sapphire (Al2O3), C dopant on an O site complexed with a Mg dopant on an Al site, charge 0, spin 1/2, about C1 symmetry, nucleus: Al with 5 O at 1.79 to 2.06 Å and 1 C at 2.00 Å, 2.0 Å from the atom with the most spin; PBEsol on HSE06 geometries (remark: the sign means little, as η is near 1); ²⁷Al nuclear quadrupole coupling constant (NQCC): -6.75 MHz
wurtzite AlN (P63mc), B on Al's site next to Li on Al's site, charge -1, spin 1/2, about C1 symmetry, nucleus: Al with 4 N at 1.88 to 1.93 Å, 4.31 Å from the atom with the most spin; PBEsol on HSE06 geometries; ²⁷Al nuclear quadrupole coupling constant (NQCC): 2.82 MHz; site spin magnetisation (Voronoi-cell integration): 0.011 electrons